DFT results

1. amorphous InGaZnO$_4$ cooled from the melt at 3 K/ps, O atom (bonded to 2 In, 1 Ga and 1 Zn; 3.23 Å from the defect) at an O vacancy (charge 0; the missing O was bonded to 1 Ga and 2 Zn; nearest metals Zn at 1.5 Å, Ga at 1.7 Å, Zn at 1.9 Å, Zn at 3.2 Å and Zn at 3.5 Å): HSE06 on r2SCAN geometries (remark: such values missed their lab check; a learned potential made the glass) NQCC C_Q for ¹⁷O 2.80 MHz